| Formula | Space group | Method | Result |
|---|---|---|---|
| orthorhombic Mg4Ca3Si4 | Immm, orthorhombic | DFT (r2SCAN) | energy relative to the most stable decomposition products 16 meV per atom; density of states at the Fermi level 0.11 per eV per atom |
| Sn2Bi4TeSe | R3m | r2SCAN+rVV10 | energy relative to the most stable decomposition products 37 meV per atom; density of states at the Fermi level 0.03 per eV per atom |
| tetragonal neptunium(VI) oxide | I4/mcm, tetragonal | DFT (r2SCAN) | energy relative to the most stable decomposition products -68 meV per atom |
| rhombohedral HgCs | R-3m, rhombohedral | r2SCAN+rVV10 | energy relative to the most stable decomposition products 16 meV per atom; density of states at the Fermi level 0.59 per eV per atom |
| rhombohedral barium carbonate | R3m, rhombohedral | DFT (r2SCAN) | energy relative to the most stable decomposition products 21 meV per atom |
| monoclinic PtMg4O6 | C2/m, monoclinic | DFT (r2SCAN) | energy relative to the most stable decomposition products 26 meV per atom |
| monoclinic BaP3 | C2/m, monoclinic | r2SCAN+rVV10 | energy relative to the most stable decomposition products -41 meV per atom |
| triclinic cesium metaniobate | P-1, triclinic | r2SCAN+rVV10 | energy relative to the most stable decomposition products 14 meV per atom |
| trigonal elemental cadmium | P-3m1, trigonal | r2SCAN+rVV10 | energy relative to the most stable decomposition products 9 meV per atom |
| hexagonal NiMn2Ge2 | P-6m2, hexagonal | DFT (r2SCAN) | energy relative to the most stable decomposition products 18 meV per atom; density of states at the Fermi level 0.15 per eV per atom |
| ScPt3B | P4mm | DFT (r2SCAN) | energy relative to the most stable decomposition products 22 meV per atom; density of states at the Fermi level 0.22 per eV per atom |
| tetragonal TiGeTe | P4/nmm, tetragonal | DFT (r2SCAN) | energy relative to the most stable decomposition products 14 meV per atom; density of states at the Fermi level 0.30 per eV per atom |